{"formula": "PdSn3 in contact with Ga2AsSb(001)", "xc": "r2SCAN meta-GGA", "specific interface energy γi [J m-2]": 0.45}
{"formula": "P42/mnm TaO2(100) on Pnma LaAsTe(001)", "xc": "r2SCAN+rVV10", "closest atomic contact across the interface [Å]": 2.28, "dipole potential step across the interface [eV]": 0.69}
{"formula": "HoMg(100) [Pm-3m] on top of ZrOS(100) [P2_13]", "xc": "r2SCAN+rVV10", "closest atomic contact across the interface [Å]": 2.22, "dipole potential step across the interface [eV]": -1.67}
{"formula": "Ti(0001) in contact with KCl(001) (rock salt structure)", "xc": "r2SCAN+rVV10 with HSE06 band edges", "Ec − EF at the interface [eV]": 1.15}
{"formula": "1L-MoTeS/1L-WSeTe", "xc": "r2SCAN+rVV10 with HSE06 band edges", "remark": "unreliable, as it has next to no gap; this method failed a lab check: barrier for holes", "VBM of WSeTe relative to MoTeS [eV]": 1.290}
{"formula": "a-SiO2/predominantly crystalline HfO2 with an oxide dipole layer of Al", "xc": "r2SCAN meta-GGA", "remark": "a learned potential made the glass", "Δt (thickness added to the stack) [Å]": 1.958, "formation energy E_f per cation (crystalline oxide reference) [eV]": 0.407}
{"formula": "Pm-3m TiRu(100) on I41/amd HfSiO4(110)", "xc": "r2SCAN+rVV10", "closest atomic contact across the interface [Å]": 1.97, "dipole potential step across the interface [eV]": 0.01}
{"formula": "NdHg(100) [Pm-3m]/Sb2S3(100) [Pnma]", "xc": "r2SCAN+rVV10 with HSE06 band edges", "remark": "this method failed a lab check: a barrier's change between two metals on one substrate; 4f levels left out", "Ec − EF at the interface [eV]": 0.59, "EF − Ev at the interface [eV]": 1.19}
{"formula": "YScO3(100) [Pnma] on top of IrO2(100) [P4_2/mnm]", "xc": "r2SCAN+rVV10", "remark": "an idealized interface; this method failed its lab check", "ion-relaxed inverse interfacial capacitance Ci⁻¹ [m²/F]": 1.1, "excess equivalent oxide thickness Δteq with ions relaxed in the field [Å]": 0.4}
{"formula": "amorphous B2O3 gate dielectric on 1L-MoS2", "xc": "r2SCAN with hybrid band edges", "remark": "a learned potential made the glass; this method failed its lab check", "CBM of B2O3 relative to MoS2 [eV]": 4.066, "VBM of MoS2 relative to B2O3 [eV]": 4.229}
{"formula": "CuAu(101) in contact with HfGeO4(001) (scheelite structure)", "xc": "r2SCAN+rVV10 with HSE06 band edges", "Ec − EF at the interface [eV]": 1.86}
{"formula": "Cr3C2(001) [Pnma] on top of Ba4Sb2O(101) [I4/mmm]", "xc": "r2SCAN+rVV10", "closest atomic contact across the interface [Å]": 2.68, "dipole potential step across the interface [eV]": 3.17}
{"formula": "GaAsP (18.75% P)–MgS heterointerface, coherently strained to (110)-oriented Ge", "xc": "HSE06 + spin-orbit coupling", "VBM of GaAs0.8125P0.1875 relative to MgS [eV]": 2.620, "calculated band gap of GaAs0.8125P0.1875 [eV]": 1.440, "calculated band gap of MgS [eV]": 4.534}
{"formula": "BN(110) [F-43m] deposited on C(110) [Fd-3m], lattice match 2", "xc": "r2SCAN+rVV10", "remark": "this method missed its lab check", "CBM of BN relative to C [eV]": -0.84}
{"formula": "Sr(111) on Ta-ended TaB2(0001) (aluminium diboride structure)", "xc": "r2SCAN+rVV10", "remark": "this method failed its lab check", "interfacial cleavage energy [J m-2]": 2.10, "metal–substrate work of adhesion Wa (not exceeding 2σ_metal) [J m-2]": 0.86, "contact angle (CA) [°]": 0}
{"formula": "Pbca ZnSb(010) on C2/m BiS2(10-1)", "xc": "r2SCAN+rVV10 with HSE06 band edges", "VBM of ZnSb relative to BiS2 [eV]": 0.64}